First-principles data

wurtzite SiC(10-10) surface, slab thickness 13.3 Å, H-passivated / GGA-PBE (remark: doubtful: it includes the strain energy of another functional's geometry) / E_surf with the bulk solid and H2 molecules as reference states -0.104 J/m2
zinc-blende SiGe (F-43m), (110) surface, 3.9 Å film, hydrogen-capped / GGA-PBEsol / E_surf with the bulk solid and H2 molecules as reference states 0.247 J/m2
Ge(001) surface, slab thickness 4.3 Å, H-passivated / r²SCAN / E_surf with the bulk solid and H2 molecules as reference states 0.615 J/m2